{"compound": "La on Al's site in a stack of amorphous Al2O3 between TiN(001) electrodes with 5.2 more O per nm²", "system": "6.3 Å from the electrode's outer plane at interface 1, in the amorphous Al2O3, at a site bonded to 6 O, 8.6×10¹³ per cm²", "method": "LAK", "remark": "one site in one model", "charge state of the defect when the electrode sets the Fermi level [e]": 0.00, "electrons donated by the defect to the electrode (Bader)": 0.10, "Bader effective charge of the La atom (negative = electrons gained) [e]": 2.12}